Simulation summary

Calculations on the (20-23) surface of hexagonal MoTc$_{2}$C$_{2}$ in P6$_{3}$/mmc with r2SCAN meta-GGA yield an E$_{surf}$ of 3.30 J/m2. Calculations on the (001) surface of triclinic Cs$_{2}$LuGaO$_{4}$ in P1 with r2SCAN meta-GGA (remark: may be polar) yield an E$_{surf}$ of 0.69 J/m2. With r2SCAN meta-GGA, we obtain for the (112) surface of tetragonal Y$_{3}$Ni$_{2}$B$_{2}$N$_{3}$ in I4/mmm (nonmagnetic calculation) an E$_{surf}$ of 1.46 J/m2. With r2SCAN+D4, we obtain for the (21-31) surface of hexagonal Ti$_{3}$Se$_{4}$ in P6$_{3}$/m an E$_{surf}$ of 0.79 J/m2. Calculations on the (130) surface of orthorhombic SiBAs in Imm2 with r2SCAN meta-GGA yield an E$_{surf}$ of 1.37 J/m2. With r2SCAN meta-GGA, we obtain for the (0001) surface of rhombohedral Ta$_{4}$C$_{3}$SCl in R3m an E$_{surf}$ of 0.07 J/m2. Calculations on the (201) surface of Po5Te4I in C2/m with r2SCAN+rVV10 yield an E$_{surf}$ of 0.27 J/m2. With r2SCAN+rVV10, we obtain for the (112) surface of Li2Sr3Ge3 in Cmcm an E$_{surf}$ of 0.81 J/m2. Calculations on the (001) surface of tetragonal Y$_{2}$Si$_{3}$O$_{3}$N$_{4}$ in P-42$_{1}$m with r2SCAN meta-GGA yield an E$_{surf}$ of 1.88 J/m2. Calculations on the (11-1) surface of monoclinic RbSbS$_{2}$ in C2/c with r2SCAN+rVV10 yield an E$_{surf}$ of 0.29 J/m2. Calculations on the (3-10) surface of triclinic CuBeSi$_{3}$As$_{5}$ in P1 with r2SCAN meta-GGA (remark: may be polar) yield an E$_{surf}$ of 0.85 J/m2. Calculations on the (103) surface of tetragonal Cu$_{2}$SiP$_{2}$ in I-42d with r2SCAN meta-GGA yield an E$_{surf}$ of 0.91 J/m2. With r2SCAN meta-GGA, we obtain for the (100) surface of tetragonal silicon carbide in P4$_{2}$/mnm an E$_{surf}$ of 1.87 J/m2. When SiC (hexagonal, P63mc) is measured, the mean surface energy is 3 J/m². With r2SCAN+rVV10, we obtain for the (02-21) surface of LaN in R3m an E$_{surf}$ of 1.24 J/m2. With r2SCAN+rVV10, we obtain for the (0001) surface of hexagonal Dy$_{9}$S$_{8}$F$_{11}$ in P6$_{3}$/mmc an E$_{surf}$ of 1.08 J/m2. Calculations on the (11-24) surface of trigonal BiAlTeO$_{6}$ in P-31c with r2SCAN meta-GGA yield an E$_{surf}$ of 1.00 J/m2. Calculations on the (221) surface of orthorhombic SmNiB$_{4}$ in Cmmm (nonmagnetic calculation) with r2SCAN meta-GGA yield an E$_{surf}$ of 1.84 J/m2. With r2SCAN meta-GGA, we obtain for the (10-14) surface of rhombohedral tritungsten carbide in R-3c an E$_{surf}$ of 2.90 J/m2. Calculations on the (0001) surface of rhombohedral Mg$_{4}$Ta$_{2}$WO$_{12}$ in R-3 with r2SCAN meta-GGA yield an E$_{surf}$ of 1.14 J/m2. Calculations on the (001) surface of tetragonal BeSi$_{5}$C$_{4}$N$_{2}$ in P-4m2 with r2SCAN meta-GGA (remark: may be polar) yield an E$_{surf}$ of 4.97 J/m2. With r2SCAN+rVV10, we obtain for the (310) surface of orthorhombic YIn$_{11}$N$_{12}$ in Cmc2$_{1}$ an E$_{surf}$ of 1.62 J/m2. With r2SCAN meta-GGA, we obtain for the (100) surface of CdSc2O4 in Fd-3m (remark: may be polar) an E$_{surf}$ of 1.65 J/m2. With r2SCAN+rVV10, we obtain for the (001) surface of orthorhombic barium zincate in Pbca an E$_{surf}$ of 0.69 J/m2. With r2SCAN meta-GGA, we obtain for the (10-10) surface of rhombohedral Ti$_{3}$N in R-3c an E$_{surf}$ of 2.48 J/m2. Calculations on the (01-15) surface of AgTe4 in R-3m with r2SCAN+rVV10 yield an E$_{surf}$ of 0.40 J/m2. With r2SCAN meta-GGA, we obtain for the (110) surface of orthorhombic Rb$_{4}$Hf$_{4}$Ge$_{3}$O$_{16}$ in Pba2 (remark: may be polar) an E$_{surf}$ of 0.69 J/m2. With r2SCAN meta-GGA, we obtain for the (131) surface of orthorhombic TlAuGeTe$_{3}$ in Cmcm (remark: perhaps lowered by a distortion) an E$_{surf}$ of 0.14 J/m2. Calculations on the (001) surface of monoclinic HgGeS in P2$_{1}$/m with r2SCAN+rVV10 yield an E$_{surf}$ of 0.28 J/m2. Calculations on the (001) surface of tetragonal ScHf in P4/nmm with r2SCAN+D4 yield an E$_{surf}$ of 1.17 J/m2. Calculations on the (110) surface of cubic nitrogen trifluoride in P2$_{1}$3 with r2SCAN+rVV10 yield an E$_{surf}$ of 0.03 J/m2. With r2SCAN+rVV10, we obtain for the (111) surface of tetragonal YTe$_{2}$ in P4/nmm an E$_{surf}$ of 0.45 J/m2. With r2SCAN meta-GGA, we obtain for the (210) surface of orthorhombic WRuP in Pnma an E$_{surf}$ of 2.00 J/m2.